TiW2O8 [P2/c], (011) surface / r2SCAN / surface energy: 0.34 J/m²
ordered SnSe0.0625S1.9375 [No. 160], (11-20) face / r2SCAN (remark: perhaps lowered by a distortion) / surface energy: 0.45 J/m²
CrB-type HfPt, (131) face / r2SCAN / surface energy: 2.00 J/m²
BaPdGe3 [No. 107], (102) face / r2SCAN / surface energy: 0.85 J/m²
cubic molybdenum hexafluoride [No. 229], (110) face / r2SCAN+rVV10 / surface energy: 0.04 J/m²
Ti7V(CO3)16 [P-1], (01-1) surface / r2SCAN / surface energy: 0.79 J/m²
Pd4Cu [No. 139], (001) face / r2SCAN / surface energy: 1.74 J/m²
In2SeS2 [No. 109], (101) face / r2SCAN+rVV10 (remark: may be polar) / surface energy: 0.63 J/m²
CaMg3Cd12Te16 [No. 217], (100) face / r2SCAN / surface energy: 0.54 J/m²
hexagonal perovskite Ba5Nb4O15, (01-12) face / r2SCAN / surface energy: 0.88 J/m²
CaCuIn2 [No. 63], (010) face / r2SCAN / surface energy: 0.70 J/m²
Sr3Pd2Bi3 [No. 63], (001) face / r2SCAN / surface energy: 0.50 J/m²
Gd2Os [Pnma], (011) surface / r2SCAN+rVV10 / surface energy: 1.26 J/m²
Sc2(SeO3)(SeO4)(TeO3) [No. 14], (100) face / r2SCAN+rVV10 / surface energy: 0.50 J/m²
TaV3C2 [No. 74], (101) face / r2SCAN / surface energy: 2.93 J/m²
ordered Cs5AsS4I0.5Cl1.5 [No. 8], (100) face / r2SCAN (remark: perhaps lowered by a distortion) / surface energy: 0.16 J/m²
tungsten dinitride [No. 227], (111) face / r2SCAN / surface energy: 1.39 J/m²
Ag2HgGeSeS3 [No. 8], (001) face / r2SCAN+rVV10 (remark: may be polar) / surface energy: 1.02 J/m²
NiPt5 [No. 65], (110) face / r2SCAN / surface energy: 2.09 J/m²
Sr2ZnSn3 [P63/mmc], (0001) surface / r2SCAN / surface energy: 0.78 J/m²
Tl3ZnCl5 [No. 140], (112) face / r2SCAN / surface energy: 0.16 J/m²
lithium scandate [No. 166], (10-14) face / r2SCAN / surface energy: 0.96 J/m²
Zr5RuSb3 [No. 193], (21-30) face / PBEsol / surface energy: 1.32 J/m²
ZrOsAl [Amm2], (111) surface / r2SCAN / surface energy: 2.22 J/m²